Simulation summary

r²SCAN gives Mo2Ga2C in P63/mmc a D_calc of 7.89 g/cm³, an energy above the convex hull of competing phases of 22 meV atom⁻¹, a cohesive energy Ec of 5.06 eV atom⁻¹ and a Fermi-level density of states of 0.35 per eV per atom. r²SCAN gives Fe3 Mn2 Zn1 in P4/mmm, no. 123 a D_calc of 7.33 g/cm³, an energy above the convex hull of competing phases of 63 meV atom⁻¹, a cohesive energy Ec of 3.64 eV atom⁻¹ and a Fermi-level density of states of 0.68 per eV per atom. r2SCAN+rVV10 predicts that Al6 In8 P16 Si1 Zn1 in P-4, no. 81 has a D_calc of 3.85 g/cm³, an energy above the convex hull of competing phases of 17 meV atom⁻¹ and a cohesive energy Ec of 3.83 eV atom⁻¹. r²SCAN gives Be16 Mg7 N15 in C2/m, no. 12 a D_calc of 3.02 g/cm³, an energy above the convex hull of competing phases of 56 meV atom⁻¹ and a cohesive energy Ec of 4.95 eV atom⁻¹.